According to PBEsol, trigonal Al₂Ga₄N₃P₃ in #156 ((0001) in-plane biaxial strain of +2%, no out-of-plane cell relaxation) has an elastic strain energy of 9.553 meV/atom and a ⟨σ_∥⟩ (tension positive) of 4.963 GPa.
At the MACE-MPA-0+D3(BJ) (machine-learned potential) level, orthorhombic Mo₃WS₈ in #25 ((010) biaxial strain, ε = -3%) shows an elastic strain energy of 40.02 meV/atom and a ⟨σ_∥⟩ (tension positive) of -12.82 GPa.
At the r2SCAN level, a free-standing 2D crystal of WSSe (isotropic in-plane strain of +1.6%) shows an elastic strain energy of 7.962 meV/atom and a mean in-plane 2D stress (positive = tensile) of 2.602 N/m.
According to PBEsol, trigonal Zn₄CdMgO₆ in #156 (uniaxial strain ε = +1% along [11̄00]) has an elastic strain energy of 0.374 meV/atom and a uniaxial stress (tension positive) of 1.011 GPa.
At the PET-MAD-S 1.6 (machine-learned potential) level, NiAs-type NiSe ((112̄0) in-plane biaxial strain of +2%, no out-of-plane cell relaxation) shows an elastic strain energy of 8.554 meV/atom and a ⟨σ_∥⟩ (tension positive) of 4.266 GPa.
At the MACE-MPA-0 (machine-learned potential) level, cubic Cs3AlF6 in Fm-3m (+1% uniaxial strain along [111]) shows an elastic strain energy of 0.166 meV/atom and a uniaxial stress (tension positive) of 0.251 GPa.
According to PBE, rhombohedral MnO in #166 ((0001) biaxial strain, ε = -1%) has an elastic strain energy of 1.829 meV/atom and a ⟨σ_∥⟩ (tension positive) of -2.630 GPa.
At the PET-OMat-S (machine-learned potential) level, a sheet of GeBrI (+1% biaxial strain in its plane) shows an elastic strain energy of 0.919 meV/atom and a mean in-plane 2D stress (positive = tensile) of 0.282 N/m.